Computed values

compound & symmetry & system & method & remark & result & measured \\
\hline
trigonal CaScCu2Al2 & No. 164 & - & HSE06 & - & bulk modulus 62 GPa & - \\
ZrB & Cmcm & - & r2SCAN+SOC & - & theoretical band gap 0.0 eV & ZrB (cubic, Fm-3m): band gap = 0 eV (a metal, no gap) \\
tetragonal ScRhPtSn & No. 119 & - & r²SCAN & - & theoretical band gap 0.0 eV & - \\
cubic YNi4In & No. 216 & - & PBEsol & - & lowest optical phonon at the zone centre (negative if imaginary) 120.8 cm⁻¹ & - \\
trigonal BiSbSSe2 & No. 156 & - & optPBE-vdW & - & mean electron effective mass 0.14 electron masses & - \\
cubic BaY2O4 & No. 227 & +2.25% biaxial strain parallel to (110) & PBEsol & - & energy relative to the unstrained cell 8.812 meV/atom; mean in-plane stress, positive in tension 3.818 GPa & - \\
tetragonal Ti3Pt5 & No. 123 & - & r²SCAN & - & formation energy -1.0 eV per atom & - \\
orthorhombic Pb4SnS3Se2 & No. 44 & -2% biaxial strain parallel to (100) & r²SCAN & doubtful: the gap is so narrow that the bands may be crossed or inverted & theoretical smallest direct gap 0.294 eV & - \\